Calculations on Ti(HCl)(NH2)CpCl adsorbed on N/Ti-terminated TiN(100) with rev-vdW-DF2 (remark: close to its periodic image, so may depend on the cell's size; some starts fell apart, so it may be short-lived) yield a shortest bond from adsorbate Ti to surface N of 1.93 Å, a shortest bond from adsorbate Ti to surface Ti of 2.76 Å, a shortest bond from adsorbate C to surface Ti of 2.44 Å, a shortest bond from adsorbate Cl to surface Ti of 2.74 Å, a shortest bond from adsorbate N to surface Ti of 2.22 Å and a longest C-C bond length within the adsorbate of 1.47 Å.